Calculated properties

GaIn3Cd2O8 (No. 166)
functional: r2SCAN
effective mass of electrons: 0.20 m₀